First-principles data

formula & symmetry & case & method & volume [Å³ per atom] \\
\hline
B2 IrAl & Pm-3m, cubic & under 6 GPa pressure & PET-OMat-S (machine-learned potential) & 13.4 \\
HfZrS4 & P-3m1 & -1.2% biaxial strain in the (0001) plane & PET-MAD-S 1.6+D3(BJ) (machine-learned potential) & 22.1 \\